First-principles data

With DFT-HSE06, we obtain for the oxygen vacancy near the interface of a HfO2/SiO2 bilayer on (001)-oriented Si0.75Ge0.25 strained to the lattice parameter of Si (0.1 Å into the amorphous SiO2 from interface 1, the upper (001) face of Si0.75Ge0.25 against SiO2, at a site bonded to 2 Si) (remark: one site in one model; one charge is only metastable; this method missed its lab check; includes rebonding) a vertical charge transition level above the Si0.75Ge0.25 VBM (charge -1 → 0) of 0.33 eV, an energy gained by relaxing the defect in charge state 0 from the geometry of charge state -1 of 2.49 eV and a ΔQ (0/-1) of 10.0 amu^½ Å.
With DFT-HSE06, we obtain for the Si_2Ge≡Si• center near the nitrided SiO2/Si0.75Ge0.25(110) interface (Si0.75Ge0.25 strained to match Si) (0.7 Å from interface 1 on the Si0.75Ge0.25 side) (remark: one site in one model; one charge is only metastable; this method failed its lab check on Si and SiC) a vertical charge transition level above the Si0.75Ge0.25 VBM (charge +1 → 0) of 0.14 eV, an energy gained by relaxing the defect in charge state 0 from the geometry of charge state +1 of 0.25 eV, a vertical charge transition level above the Si0.75Ge0.25 VBM (charge 0 → +1) of -0.24 eV, an energy gained by relaxing the defect in charge state +1 from the geometry of charge state 0 of 0.13 eV and a ΔQ (+1/0) of 2.4 amu^½ Å.